First-principles data

Calculations on La2FeSi3 (Fmmm) with r2SCAN meta-GGA yield a DOS at the Fermi level of 0.30 per eV per atom.

With r2SCAN+rVV10, we obtain for Ba2C2At (C2/c) a DOS at the Fermi level of 0.54 per eV per atom.

Calculations on ScCu₅ (P6/mmm) with r2SCAN meta-GGA yield a DOS at the Fermi level of 0.51 per eV per atom.

Calculations on La₂Zn₃Si (Fmmm) with r2SCAN meta-GGA yield a DOS at the Fermi level of 0.62 per eV per atom.

With r2SCAN meta-GGA, we obtain for ScPd₃Ge₂ (C2/m) a DOS at the Fermi level of 0.51 per eV per atom.

With r2SCAN meta-GGA, we obtain for Sr₃Pd₂Ag₃ (Cmcm) a DOS at the Fermi level of 0.35 per eV per atom.

With r2SCAN meta-GGA, we obtain for YMnC₂ (P6₃/mmc) a DOS at the Fermi level of 0.26 per eV per atom.

With r2SCAN+rVV10, we obtain for GaBi (C2/m) a DOS at the Fermi level of 0.40 per eV per atom.

Calculations on PrNiO₃ (R3̄c) with r2SCAN+U yield a DOS at the Fermi level of 0.13 per eV per atom.

With r2SCAN meta-GGA, we obtain for Nb32N3 (P2/m) a DOS at the Fermi level of 0.91 per eV per atom.

Calculations on LiY₂Ir (Fm3̄m) with r2SCAN meta-GGA yield a DOS at the Fermi level of 0.51 per eV per atom.

With r2SCAN+rVV10, we obtain for Sr3Ca2Bi3 (P63/mcm) a DOS at the Fermi level of 0.029 per eV per atom.

With r2SCAN meta-GGA, we obtain for Ni₇Ge₂Si (I4/mmm) a DOS at the Fermi level of 0.44 per eV per atom.

Calculations on Fe6CoRh (Cmmm) with r2SCAN meta-GGA yield a DOS at the Fermi level of 0.31 per eV per atom.

Calculations on Mg₂AgGa₇ (P4̄m2) with r2SCAN meta-GGA yield a DOS at the Fermi level of 0.25 per eV per atom.

Calculations on Cr₃FeNi₁₂ (P4/mmm) with r2SCAN meta-GGA yield a DOS at the Fermi level of 1.06 per eV per atom.

With r2SCAN meta-GGA, we obtain for CoZn6 (Cmmm) a DOS at the Fermi level of 0.29 per eV per atom.

Calculations on W₂Cr₄Al₃C₃ (C2/c) with r2SCAN meta-GGA yield a DOS at the Fermi level of 0.48 per eV per atom.

Calculations on NdOs₂Si₂ (I4/mmm) with r2SCAN meta-GGA yield a DOS at the Fermi level of 0.47 per eV per atom.

With r2SCAN meta-GGA, we obtain for CaAs2 (Cmcm) a DOS at the Fermi level of 0.19 per eV per atom.

With r2SCAN meta-GGA, we obtain for LaRuPN (P4/nmm) a DOS at the Fermi level of 0.30 per eV per atom.

Calculations on NbW3Be8 (P3m1) with r2SCAN meta-GGA yield a DOS at the Fermi level of 0.27 per eV per atom.

With r2SCAN meta-GGA, we obtain for Sr₂Au₃Al₄Ge (P4̄m2) a DOS at the Fermi level of 0.40 per eV per atom.

With r2SCAN meta-GGA, we obtain for La₂FeCo₂ (Immm) a DOS at the Fermi level of 0.80 per eV per atom.